First-principles data

Within PET-OMat-S (machine-learned potential), ordered Ta₁.₅Nb₀.₅Mo in No. 123 is found to have a formation energy of -0.12 eV/atom.

B2 CoGa in No. 221 (under biaxial strain of +1% in the (111) plane) was studied in r²SCAN, where its lattice constant a equals 2.857 Å, its density equals 9.159 g/cm³, its mean distance to the nearest neighbour equals 2.448 Å, its shortest distance from Ga to its first shell of neighbours equals 2.448 Å, its longest distance from Ga to its first shell of neighbours equals 2.483 Å and its strain normal to the (111) plane equals -0.602 %. As measured, unstrained CoGa (CsCl type, Pm-3m) has a = 2.88 Å.

Within r²SCAN-L, ZnPtNi₂N in No. 123 (remark: doubtful: it includes the strain energy of another functional's geometry) is found to have a formation energy of -0.07 eV/atom.

Within r²SCAN, TlAuI₂ in No. 12 (remark: without LO-TO splitting) is found to have a highest zone-center phonon frequency of 197 cm-1.

Within PET-OMAD-S (machine-learned potential), Hg₂Zn₃S₄Se in No. 160 is found to have a bulk modulus of 65 GPa.

Tl₂SnPbBr₆ in No. 146 was studied in r²SCAN, where its static dielectric constant equals 34.2.

Within GGA-PBEsol, Sc3Zn4Si2 in P-62m (remark: without LO-TO splitting) is found to have a highest zone-center phonon frequency of 349 cm-1.

Sn4GeTe5 in I4 (+3.38% shear strain between [100] and [001]) was studied in LDA, where its energy relative to the unstrained cell equals 1.687 meV/atom and its shear stress equals 0.549 GPa.

Within MACE-MPA-0 (machine-learned potential), K₂AcLaSe₄ in No. 10 is found to have a formation energy of -1.83 eV/atom.

Within rigid-ion Morse (force field), Zr₂GeSnO₈ in No. 82 is found to have a lowest optical phonon at the zone centre (negative if imaginary) of -59.35 cm⁻¹.

Within GGA-PBEsol, Co₂SnSi₂ in No. 164 is found to have a lowest optical phonon at the zone centre (negative if imaginary) of 102.4 cm⁻¹.

Within MACE-MPA-0 (machine-learned potential), LaSc2NC2 in P-3m1 is found to have a shear modulus (Hill average) of 67.65 GPa, a Young's modulus (Hill average) of 173.9 GPa, an elastic constant C11 of 211.4 GPa, an elastic constant C12 of 82.38 GPa, an elastic constant C13 of 92.04 GPa and an elastic constant C33 of 272.5 GPa.